Computed values

Within rev-vdW-DF2, conversion of the ring species cyclo[CH(O)CHCHCHCHCH]* to cyclo[CCHCH(O)CHCHCH]* with release of H* onto Ru(0001) (remark: this method missed its lab check) is found to have an activation barrier from the adsorbed reactant of 0.85 eV.
the reaction cyclo[C(CH2CH3)CH2CHCHCHCH]* → PhEt* + H* on Mo(111) (PhEt: ethylbenzene) was studied in RPBE//rev-vdW-DF2, where its activation barrier from the adsorbed reactant equals 0.49 eV.
the surface reaction CCHCHCCHO_ads → CHCCHCHC_ads + O_ads on single-crystal Rh(211) was studied in r²SCAN+rVV10//rev-vdW-DF2 (remark: the same calculation in rev-vdW-DF2 missed its lab check; the slab's lower magnetic state isn't used), where its activation barrier from the adsorbed reactant equals 0.88 eV.